La6AsSe3S2 (space group C2/m) / r2SCAN+rVV10 / occupied As 4p band centre relative to EF: -2.72 eV / Se 4p orbital occupancy per atom: 4.5 / occupied Se 4p band centre relative to EF: -4.29 eV / S 3p orbital occupancy per atom: 4.5 / occupied S 3p band centre relative to EF: -4.71 eV
Cu2HgSnTe2S2 (space group Fmm2) / r2SCAN+rVV10 / occupied S 3p band centre relative to EF: -4.14 eV
tetragonal SrAg2GaS4 (space group I-42m) / r2SCAN meta-GGA / occupied S 3p band centre relative to EF: -2.88 eV
monoclinic La2Co2SnGeC (space group Cm) / r2SCAN meta-GGA / occupied Sn 5s band centre relative to EF: -7.60 eV / Sn 5p orbital occupancy per atom: 2.8 / occupied Sn 5p band centre relative to EF: -2.50 eV / Ge 4s orbital occupancy per atom: 1.5 / occupied Ge 4s band centre relative to EF: -8.67 eV / Ge 4p orbital occupancy per atom: 2.9